compound; case; method; remark; result
CN adlayer on Si-terminated CoSi₂(111); 1.12 nm² cell; optB88-vdW//rev-vdW-DF2; not checked against measurements; "average formation energy per adsorbate at a coverage of 0.9 nm⁻², relative to gas-phase CH₄, NH₃ and H₂ 2.44 eV; average formation energy per adsorbate at a coverage of 3.6 nm⁻², relative to gas-phase CH₄, NH₃ and H₂ 2.46 eV; average formation energy per adsorbate at a coverage of 5.4 nm⁻², relative to gas-phase CH₄, NH₃ and H₂ 2.46 eV; average formation energy per adsorbate at a coverage of 8.1 nm⁻², relative to gas-phase CH₄, NH₃ and H₂ 2.51 eV; average formation energy per adsorbate at a coverage of 9.0 nm⁻², relative to gas-phase CH₄, NH₃ and H₂ 2.61 eV"
an adlayer of Al(CH3) on Rh(211); 1.07 nm² cell; r2SCAN+rVV10//rev-vdW-DF2; "not checked against measurements; the slab's lower magnetic state isn't used"; "E_f per adsorbate at 0.9 nm⁻² (average, referenced to Al(s), CH₄(g) and H₂(g)) -2.14 eV; E_f per adsorbate at 3.7 nm⁻² (average, referenced to Al(s), CH₄(g) and H₂(g)) -2.12 eV; E_f per adsorbate at 5.6 nm⁻² (average, referenced to Al(s), CH₄(g) and H₂(g)) -1.87 eV; E_f per adsorbate at 7.5 nm⁻² (average, referenced to Al(s), CH₄(g) and H₂(g)) -1.74 eV; E_f per adsorbate at 8.4 nm⁻² (average, referenced to Al(s), CH₄(g) and H₂(g)) -1.66 eV; E_f per adsorbate at 9.4 nm⁻² (average, referenced to Al(s), CH₄(g) and H₂(g)) -1.58 eV"
adlayer of Cp on Mo/N-terminated β-Mo2N(001); 1.08 nm² cell; optB88-vdW//rev-vdW-DF2; "not checked against measurements; a forced packing, past saturation; the program warned about an electronic state"; ΔEf per adsorbate at 5.6 nm^-2 vs. CH₄(g) and H₂(g), mean 5.34 eV
(CH₃)₃CN/Mo(110); 1.12 nm² cell; optB88-vdW//rev-vdW-DF2; not checked against measurements; "average formation energy per adsorbate at a coverage of 0.9 nm⁻², relative to gas-phase CH₄, NH₃ and H₂ 0.58 eV; average formation energy per adsorbate at a coverage of 1.8 nm⁻², relative to gas-phase CH₄, NH₃ and H₂ 0.56 eV; average formation energy per adsorbate at a coverage of 2.7 nm⁻², relative to gas-phase CH₄, NH₃ and H₂ 0.62 eV; average formation energy per adsorbate at a coverage of 3.6 nm⁻², relative to gas-phase CH₄, NH₃ and H₂ 0.69 eV"
an adlayer of NH2 on Si-terminated Mo3Si(110); 1.35 nm² cell; rev-vdW-DF2; not checked against measurements; "ΔEf per adsorbate at 0.7 nm^-2 vs. NH₃(g) and H₂(g), mean -0.87 eV; ΔEf per adsorbate at 3.0 nm^-2 vs. NH₃(g) and H₂(g), mean -0.85 eV; ΔEf per adsorbate at 4.4 nm^-2 vs. NH₃(g) and H₂(g), mean -0.78 eV; ΔEf per adsorbate at 5.9 nm^-2 vs. NH₃(g) and H₂(g), mean -0.73 eV; ΔEf per adsorbate at 8.9 nm^-2 vs. NH₃(g) and H₂(g), mean -0.57 eV; ΔEf per adsorbate at 10.3 nm^-2 vs. NH₃(g) and H₂(g), mean -0.47 eV"
OH overlayer on Ti₅Si₃(0001) with both Si and Ti exposed; 1.44 nm² cell; r2SCAN+rVV10//rev-vdW-DF2; "not checked against measurements; run without spin, with rev-vdW-DF2's change with spin added; the program warned about an electronic state"; "ΔEf per adsorbate at 0.7 nm^-2 vs. H₂O(g) and H₂(g), mean -2.50 eV; ΔEf per adsorbate at 2.8 nm^-2 vs. H₂O(g) and H₂(g), mean -2.18 eV"
atomic fluorine on the Ru/Si-terminated (110) face of CsCl-structured RuSi; 0.97 nm² cell; rev-vdW-DF2; not checked against measurements; "average formation energy per adsorbed species at 1.0 per square nanometre, relative to F₂ in the gas phase -3.52 eV; average formation energy per adsorbed species at 4.1 per square nanometre, relative to F₂ in the gas phase -3.45 eV; average formation energy per adsorbed species at 6.2 per square nanometre, relative to F₂ in the gas phase -3.41 eV; average formation energy per adsorbed species at 8.2 per square nanometre, relative to F₂ in the gas phase -3.37 eV"
Al(CH₃)/Ru(0001); 1.02 nm² cell; r2SCAN+rVV10//rev-vdW-DF2; not checked against measurements; "E_f per adsorbate at 1.0 nm⁻² (average, referenced to Al(s), CH₄(g) and H₂(g)) -1.07 eV; E_f per adsorbate at 5.9 nm⁻² (average, referenced to Al(s), CH₄(g) and H₂(g)) -1.34 eV; E_f per adsorbate at 6.9 nm⁻² (average, referenced to Al(s), CH₄(g) and H₂(g)) -1.35 eV; E_f per adsorbate at 8.8 nm⁻² (average, referenced to Al(s), CH₄(g) and H₂(g)) -1.21 eV; E_f per adsorbate at 9.8 nm⁻² (average, referenced to Al(s), CH₄(g) and H₂(g)) -1.08 eV; E_f per adsorbate at 11.8 nm⁻² (average, referenced to Al(s), CH₄(g) and H₂(g)) -0.65 eV"
atomic C adlayer on the Mo/Si-terminated (110) surface of tetragonal MoSi₂; 1.25 nm² cell; optB88-vdW//rev-vdW-DF2; "not checked against measurements; the surface itself rearranges; may be far too high, as forms that rebuild the surface were set aside"; ΔEf per adsorbate at 8.8 nm^-2 vs. CH₄(g) and H₂(g), mean 2.19 eV
NH₂-covered Sc/Si-terminated ScSi(010) (c < a < b setting); 1.16 nm² cell; optB88-vdW//rev-vdW-DF2; "not checked against measurements; the surface itself rearranges; may be far too high, as forms that rebuild the surface were set aside"; "ΔEf per adsorbate at 12.0 nm^-2 vs. NH₃(g) and H₂(g), mean -0.81 eV; ΔEf per adsorbate at 12.9 nm^-2 vs. NH₃(g) and H₂(g), mean -0.74 eV; ΔEf per adsorbate at 13.8 nm^-2 vs. NH₃(g) and H₂(g), mean -0.64 eV"
N-covered NiSi(111) surface with Ni/Si termination (atomic N adlayer); 1.16 nm² cell; RPBE//rev-vdW-DF2; not checked against measurements; "average formation energy per adsorbed species at 0.9 per square nanometre, relative to N₂ in the gas phase -0.29 eV; average formation energy per adsorbed species at 3.5 per square nanometre, relative to N₂ in the gas phase -0.25 eV"
an adlayer of SiH on Cu(111); 0.9 nm² cell; r2SCAN+rVV10//rev-vdW-DF2; at best metastable in rev-vdW-DF2; ΔEf per adsorbate at 14.4 nm^-2 vs. SiH₄(g) and H₂(g), mean -0.23 eV